Simulation summary

DFT-r2SCAN run on Ti3AlC [Pm-3m], +2.25% uniaxial strain along [110] finished: volume = 14.6 Å³/atom
HISS run on Cd2SeTe5Zn4 [No. 8] finished: volume = 29.5 Å³/atom
SevenNet-l3i5 (machine-learned potential) run on Bi2CaZn2 [No. 12] finished: volume = 28.4 Å³/atom
r²SCAN+rVV10 run on Ta7Ir [I4/mmm] finished: volume = 17.2 Å³/atom